Simulation summary

## CoAgSiO4 [C222_1]
PBE+U results
magnetic moment per atom: 0.00 μ_B/atom